DFT results

PBEsol gives a neutral silver-site vacancy (V_Ag) in CaAg2Zn2 (No. 139) (25-atom cell, chemical potentials of the pure elements) a defect formation energy of 0.88 eV.
r2SCAN predicts that the (11-20) surface of LaFe2Si (R-3m) (8.1 Å film) has a density of states N(E) averaged over approximately EF ± 0.2 eV of 0.765 states/eV per atom, a degree of spin polarisation around EF of -29.32 % and a largest local spin magnetic moment μ_spin of 2.692 μB.